Calculated properties

Task: estimate the PBEsol result for Li2HgSnS3Te in Cm.
Answer: calculated band-gap energy 0.85 eV

Task: estimate the MACE-MPA-0 (machine-learned potential) result for W2Ru2Cu3Ni in Fmmm.
Answer: incompressibility 250 GPa

Task: estimate the PBEsol result for magnesium-site scandium (Sc_Mg) in wolframite-type MgWO4 (on 1 of 4 sublattice sites).
Answer: M_tot per cell 1 μ_B and maximum local spin moment 0.185 μ_B

Q: What does PET-MAD-S 1.6 (machine-learned potential) give for the (110) surface of Ti4AgAl5 in P4/mmm (8.0 Å film)?
A: The E_surf is 1.72 J m⁻².

Task: estimate the r2SCAN result for La3Rh2In2Ga in Amm2.
Answer: v_t (polycrystal) 1.652 km s⁻¹ and Θ_D (elastic) 188.9 K

Q: What does r2SCAN give for CaRhBi(001) in Pnma (15.9 Å thin film) (remark: doubtful: the cells may differ in a second way, such as a distortion that only some of them made, so their differences needn't come from the stated change)?
A: The E_surf is 0.98 J m⁻².

Task: estimate the vdW-DF2 result for a neutral H interstitial in Ag4CuIn in Cm (36-atom cell).
Answer: mean density of states in a window of roughly ±0.4 eV centred on E_F 0.264 states/eV per atom

Task: estimate the r2SCAN result for a neutral Nb vacancy in Ta4Nb2C3 in P31m (27-atom cell).
Answer: mean radial shift ⟨Δr⟩ of the defect's first neighbours (negative if inward) 0.083 Å and largest displacement of a host atom 0.083 Å

Task: estimate the r2SCAN result for Hf2RuSi2 in P4/mbm.
Answer: unit-cell parameter a 6.279 Å and c-axis lattice parameter 4.101 Å

Q: What does PBEsol give for Y3Au4Ga2 in C2/m?
A: The mean density of states in a window of roughly ±0.2 eV centred on E_F is 0.488 states/eV per atom, the Hill shear modulus is 43.30 GPa, the VRH-averaged elastic modulus E is 113.9 GPa, the Voigt-Reuss-Hill Poisson ratio ν_VRH is 0.316, the v_L (polycrystal) is 3.852 km s⁻¹ and the v_t (polycrystal) is 2.000 km s⁻¹.

Task: estimate the r2SCAN result for MgSc2Au4In(11-20) in R-3m (9.4 Å thin film).
Answer: mean density of states in a window of roughly ±0.2 eV centred on E_F 0.596 states/eV per atom

Task: estimate the PBEsol result for the neutral barium vacancy (V_Ba) in Ba2ZnO2Cl2 in C2/m (supercell size: 28 atoms, reference: pure elements).
Answer: E_form 9.11 eV

Q: What does PBE0@PBE give for InAl3Ga2PAs5 in Cm?
A: The calculated band-gap energy is 2.43 eV.

Q: What does r2SCAN+rVV10 give for ordered Sb2Se1.5Te1.5 in Immm?
A: The mean density of states in a window of roughly ±0.2 eV centred on E_F is 0.488 states/eV per atom.

Task: estimate the PBEsol result for the (11-20) surface of SrCaAg2As2 in P-3m1 (8.9 Å film).
Answer: conduction band minimum below the vacuum level 3.53 eV

Task: estimate the r2SCAN result for FrSnAs(10-10) in P63mc (11.0 Å thin film).
Answer: electron work function 2.62 eV

Q: What does HSE06 give for nitrogen-site oxygen (O_N) (next to 1 Hf, 3 Nb and 2 Zr) in ordered Hf0.5Zr0.5NbN2 in P-1 (on 1 of 16 sublattice sites)?
A: The mean density of states in a window of roughly ±0.4 eV centred on E_F is 0.171 states/eV per atom.

Q: What does r2SCAN give for Ca2AlCrF10 in P-1 (remark: doubtful)?
A: The CBM effective mass is 7.90 m₀.

Task: estimate the rev-vdW-DF2 result for CsPdBr3(010) in C2/m (16.1 Å thin film).
Answer: VBM depth below vacuum 6.14 eV

Task: estimate the LDA result for SrAgCrTe3(010) in P21/m (8.4 Å thin film).
Answer: net magnetization 0.50 μB per atom

Task: estimate the RS-DDH result for Se substituting for Cl in K2MnCl6 in Fm-3m (1 in 24).
Answer: M_tot per cell 13 μ_B and maximum local spin moment 3.349 μ_B

Task: estimate the HISS result for HfO2(110) in Pca21 (3.6 Å thin film).
Answer: VBM depth below vacuum 8.03 eV

Q: What does HSE06 give for Cs2ThIBr5 in I4mm?
A: The CBM effective mass is 1.18 m₀.

Task: estimate the HSE06 result for Rb2AgCoCl6(10-10) in P-3m1 (17.8 Å thin film).
Answer: E_surf 0.10 J m⁻²